Computed values

When Zr2PtNiGe2 in P-4m2 is calculated with PET-OMat-S (machine-learned potential), the minimum optical phonon frequency ω_min at the Γ point (imaginary modes negative) is 122.2 cm-1, the directionally averaged lattice thermal conductivity κL at 300 K is 8.562 W m⁻¹ K⁻¹, the lattice thermal conductivity perpendicular to the c axis at 300 K is 8.933 W m⁻¹ K⁻¹, the κL,c(300 K) is 7.819 W m⁻¹ K⁻¹ and the isotopically pure lattice thermal conductivity κ_pure at 300 K, averaged over x, y and z is 9.031 W m⁻¹ K⁻¹.

We ran DFT (PBEsol) on infinite-layer SrCuO2 (+6.75% shear strain between [110] and [001]) and found that its minimum optical phonon frequency ω_min at the Γ point (imaginary modes negative) is 132.0 cm-1.